Simulation summary

* adsorbate-free TiN(100), one impact of a neutral 25 eV Cl atom, incidence along the surface normal, lateral distance 1.08 Å to an N at the top and 1.12 Å to a Ti 0.2 Å below the top, slab temperature 0 K: r²SCAN molecular dynamics (remark: not checked against measurements; an atom too slow to escape was removed all the same; one trajectory, not a mean) number of the slab's bonds left broken 0.00
* fluorinated m-HfO2(-111) (18.3 F/nm²), one impact of a neutral 25 eV Ar atom, incident at 55° from the normal, on a line that passes 1.61 Å from F 1.2 Å above the top and 1.79 Å from F 0.3 Å above the top, slab at 0 K: r²SCAN molecular dynamics (remark: not checked against measurements; one trajectory, not a mean) number of the slab's bonds left broken (between the atoms that remain, after relaxing) 1, number of new bonds in the slab (between the atoms that remain, after relaxing) 0.00